Simulation summary

Task: estimate the HSE06 result for Na on Ge's site in diamond-cubic Ge (Fd-3m) (charge -3, Na relaxed off the site, like an interstitial beside a vacancy) (remark: from a small supercell, whose images affect the defect strongly; rough, as an atom is too loosely held to be harmonic).
Answer: smallest eigenvalue of the on-site force-constant matrix of Na 2.0 eV/Å², on-site IFC of Na (intermediate axis) 2.1 eV/Å² and on-site force constant of Na along the stiffest direction 5.8 eV/Å²